Within r2SCAN+rVV10 with HSE06 band edges, a Li substitutional on Zn in AgCuZnSiTe₄ in #82 is found to have an ε(0/1-) − Ev of 0.04 eV and an Ec − ε(0/1-) of 0.94 eV. A S antisite on the F site in AsSF in #11 (defect formation energy minimized over growth conditions) was studied in r2SCAN+rVV10 with HSE06 band edges, where its midgap formation energy equals 0.53 eV. the ZnSc₂Se₄ spinel(100) surface (terminated by half a plane of Zn over Sc₂Se₄) was studied in DFT-r2SCAN, where its surface energy averaged over both terminations equals 0.53 J/m2, its occupied surface-state energy relative to the VBM equals 0.21 eV and its isotropic part of the mean tensile surface stress equals 0.1 N/m. Within DFT-r2SCAN, the DyRh₃B₂(0001) surface in #191 (terminated by half a plane of Rh over DyB₂) is found to have a surface energy averaged over both terminations of 2.23 J/m2 and an isotropic part of the mean tensile surface stress of 0.7 N/m. N vacancy in Y3ONS2 in C2/m was studied in r2SCAN with HSE06 band edges (remark: further charges may be stable), where its emission linewidth at 300 K for hole capture by the +1 charge state equals 0.38 eV. Within DFT-HSE06, a Mg antisite on the Ta site in trirutile-type magnesium ditantalate is found to have an ε(2-/3-) − Ev of 0.72 eV and an Ec − ε(2-/3-) of 3.68 eV. Within r2SCAN with HSE06 band edges, N on S's site in Sr2P2S6 in P21/c (site 4e at 0.09 0.2 0.94) is found to have an unpaired electron count at charge +1 of 0.00, an unpaired electron count at charge 0 of 1 and an unpaired electron count at charge -1 of 0.00. Within DFT-r2SCAN, the (111) surface of BaZn13 in Fm-3c (ending in half a plane of Ba over 3 Zn) is found to have a γ_surf of 1.1 J/m2. F on O's site in Sr2SnO4 in Cmce (site 8f at 0 0.16 0.05, in the growth that favours it most) was studied in r2SCAN with HSE06 band edges, where its midgap formation energy equals -0.09 eV. Within r2SCAN with HSE06 band edges, a C substitutional on Bi in ZrCoBi in #216 (defect formation energy minimized over growth conditions) is found to have a defect formation energy at the valence band maximum (q = +3) of 3.94 eV, a defect formation energy at the valence band maximum (q = +2) of 4.41 eV, a defect formation energy at the valence band maximum (q = 0) of 5.32 eV and a defect formation energy at the valence band maximum (q = -1) of 5.94 eV. A random alloy of Y₁.₂₅Ca₀.₇₅Ru₂O₇ in #227 was studied in DFT-r2SCAN, where its cell volume per atom equals 12 Å³/atom. Within r2SCAN with HSE06 band edges, N on O's site in Zr3GeO8 in I-42m (site 8i at 0.21 0.21 0.41) (remark: further charges may be stable) is found to have an ε(3+/2+) − Ev of 1.23 eV, an Ec − ε(3+/2+) of 4.49 eV, an ε(2+/1+) − Ev of 1.55 eV, an Ec − ε(2+/1+) of 4.18 eV, an ε(1+/1-) − Ev of 1.92 eV and an Ec − ε(1+/1-) of 3.80 eV. the LaFe₂Al₈(110) surface in #55 (terminated by half a plane of Al over Al) was studied in DFT-r2SCAN, where its γ_surf equals 1.5 J/m2. Within DFT-r2SCAN, the Y-Ta pair (Y(Hf)–Ta(Hf)) in monoclinic hafnium dioxide is found to have a minimum computed energy of the pair at 4.54 Å relative to the pair at its shortest separation (total charge 0) of 0.16 eV. Within DFT-r2SCAN, the ordered ZnSe₀.₅S₀.₅(112̄0) surface in #156 (terminated by Zn₂SeS over Zn₂SeS, from the bulk band edges) is found to have a CBM depth below vacuum of 3.8 eV. Within DFT-r2SCAN, Sc on Zr's site next to interstitial H in monoclinic ZrO2 in P21/c is found to have an association energy for Sc(Zr)¹⁻ + Hᵢ¹⁺ → (Sc(Zr)-Hᵢ)⁰ (> 0 is attractive) of 0.45 eV and an association energy for Sc(Zr)¹⁻ + Hᵢ¹⁻ → (Sc(Zr)-Hᵢ)²⁻ (> 0 is attractive) of -0.10 eV. Mg on Sn's site in MgBeSn2As4 in I-4 (site 2d at 0 0.5 0.75) was studied in r2SCAN+rVV10 with HSE06 band edges (remark: further charges may be stable), where its ε(1-/2-) − Ev equals 0.19 eV and its Ec − ε(1-/2-) equals 1.07 eV. Within r2SCAN+rVV10, the Sb₂F₁₃(001) surface in #2 (terminated by F over F) (remark: The work function lies outside the usual range, so it may be wrong) is found to have a direction-averaged surface stress (tensile positive) of 0.0 N/m. Within DFT-r2SCAN, the (10-11) surface of Li3As in P63/mmc (ending in Li over 2 Li) is found to have a change in distance of the outermost Li atoms from the slab midplane on relaxation of -0.37 Å. Interstitial Ta (Taᵢ) diffusion in aluminium oxide (corundum, q=+2, unpaired electrons: 1) was studied in DFT-HSE06 (remark: this method missed its lab check), where its migration energy barrier in the [0 0 1] direction equals 2.87 eV. Within r2SCAN+rVV10, the (20-1) surface of Ag2In2Se3S in C2 (ending in Ag over S, from the bulk band edges) is found to have an ionization potential (IP) of 5.7 eV. Within DFT-r2SCAN, Ca2AuN in Cmcm is found to have a ΔHf of -0.9 eV per atom. Within r2SCAN with HSE06 band edges, a K substitutional on Ba in Ba(NO₃)Cl in #62 (remark: further charges may be stable) is found to have a ZPL (e⁻ capture at q = 0) of 3.10 eV, a reorganisation energy λ for electron capture by a centre of charge 0 of 1.64 eV, an average phonon energy ⟨ħω⟩ for electron trapping at a defect of charge 0 of 30 meV, a lower bound to the Huang-Rhys S factor for electron capture at a centre in charge state 0 of 55.0, a classical barrier for electron capture by multiphonon emission at a center of charge 0 of 0.33 eV and a PL band maximum ħω_max for radiative capture of a CBM electron in charge state 0 of 1.46 eV. Within r2SCAN+U, the Y₂V₂O₇(010) surface in #2 (terminated by O over O and YV, from the bulk band edges) is found to have a CBM depth below vacuum of 3.1 eV.